DFT results

When Al4Fe2IrRh (space group P4/mmm, No. 123) is calculated with PET-OMat-S (machine-learned potential), the lowest zone-centre optic mode frequency (negative when imaginary) is 117.1 cm⁻¹.
When Ag2F4O2Ru (space group C2/m, No. 12) (-3% biaxial strain in the (010) plane) is calculated with PBEsol (remark: doubtful: it relaxed to a cell whose proportions differ from the given one's by over 8%), the ΔE vs. the undeformed cell is 2.289 meV/atom and the mean biaxial stress (tension positive) is -0.467 GPa.
When HgPbS3SeZn2 (space group Cm, No. 8) (on the lattice of CdHgZn2S3Se) is calculated with HSE06, the nearest-neighbor distance averaged over all atoms is 2.388 angstrom and the ⟨d⟩ from the Pb site to its 4 NNs is 2.719 angstrom.
When Na4HClBr2 (space group P2/m) is calculated with PBEsol, the hole effective mass (harmonic mean over directions) is 2.051 mₑ, the G_Hill is 12.61 GPa, the Hill Young's modulus EH is 31.78 GPa, the ν (Hill average) is 0.260 and the vL (polycrystal) is 3.827 km/s.
When MgSSeZn (space group R3m, No. 160) (+1% biaxial strain in the (10-10) plane) is calculated with PBEsol, the ΔE vs. the undeformed cell is 1.223 meV/atom and the mean biaxial stress (tension positive) is 0.945 GPa.
We ran PBEsol on Ba2CdF6 (space group I4/mmm, No. 139) and found that its atomic volume is 16.3 A^3/atom.
We ran LDA on 2H-AgAlO2 and found that its photon energy at which the absorption coefficient reaches 10 μm⁻¹ is 2.756 eV, its optical reflectivity at a wavelength of 589 nm is 21.69 %, its refractive index at 589 nm is 2.744, its optical extinction coefficient at a wavelength of 589 nm is 0.000, its refractive index at 193 nm is 0.886 and its optical extinction coefficient at a wavelength of 193 nm is 0.923.
When GePtW (space group Pnma, No. 62) is calculated with optB88-vdW, the density of electronic states g(E) within roughly 0.4 eV on either side of the Fermi level is 0.628 states/eV per atom.
When CNVZr (space group R3m, No. 160) is calculated with optB88-vdW, the density of electronic states g(E) within roughly 0.2 eV on either side of the Fermi level is 0.472 states/eV per atom and the Fermi velocity averaged over the Fermi surface is 3.829 10⁵ m/s.
We ran PBEsol on Hf2TaVSi4 (space group Pmm2) and found that its atomic volume is 15.5 A^3/atom.
We ran PBEsol on Pt5Yb (space group Cm, No. 8) (+2% biaxial strain in the (001) plane, other dimensions held) (remark: doubtful: the average over energy may be far from the value at the Fermi level itself, and can even change the other way) and found that its density of electronic states g(E) within roughly 0.2 eV on either side of the Fermi level is 3.324 states/eV per atom.
When Sr2CuPd3P4 (space group P-4m2) (+3% biaxial strain in the (001) plane) is calculated with revTPSS, the theoretical bandgap energy is 0.00 eV.
We ran PBEsol+DMFT on CrSi (space group Pm-3m, No. 221) and found that its long-time d-shell moment in the paramagnet (maximum over sites) is 1.098 μB, its largest unscreened (instantaneous) d-shell local moment is 2.212 μB and its quasiparticle mass renormalization is 2.238.
When CH7N3O3 (space group P21/c, No. 14) is calculated with r2SCAN (remark: doubtful: it includes the strain energy of another functional's geometry), the formation energy per atom is -0.30 eV/atom.
When CoRh2Se4 (space group C2/m, No. 12) (+5.4% shear strain between [001] and [010]) is calculated with r2SCAN, the magnetic moment per atom is 0.26 μB/atom.
When C2SiTi (space group P63mc, No. 186) is calculated with r2SCAN (remark: doubtful), the hole effective mass (harmonic mean over directions) is 1.546 mₑ.